Calculated properties

Q: What does PET-OMAD-S (machine-learned potential) give for NbW2Si6(001) surface (C2/m) (4.5 Å film)?
A: The E_surf is 2.42 J/m².

Q: What does WC give for Ba2ZrSnO6 (Fm-3m)?
A: The B0 is 154 GPa.